Calculated properties

LAK on r²SCAN geometries run on amorphous InGaZnO4 of low density (5.24 g/cm³), Ga atom (bonded to 4 O; 3.85 Å from the defect) at an O vacancy (charge +2; the missing O was bonded to 2 Ga and 1 Zn; nearest metals Zn at 2.3 Å, Ga at 2.5 Å, Ga at 2.7 Å, In at 3.3 Å and Ga at 3.8 Å) (remark: such values missed their lab check; a learned potential made the glass; includes a lasting rearrangement of the glass; the sign means little, as η is near 1) finished: C_Q (e²qQ/h) of ⁷¹Ga = -12.6 MHz
r²SCAN run on amorphous form of Ga2O3, Ga atom (bonded to 4 O and 1 H; to 5 O without the defect; 1.77 Å from the defect) at an O vacancy holding one H (charge +1; as H on metal; the missing O was bonded to 3 Ga; nearest metals Ga at 1.7 Å, Ga at 1.9 Å, Ga at 2.5 Å, Ga at 3.1 Å and Ga at 3.5 Å) (remark: such values missed their lab check; a learned potential made the glass) finished: C_Q (e²qQ/h) of ⁷¹Ga = -32.1 MHz, electric field gradient asymmetry parameter = 0.57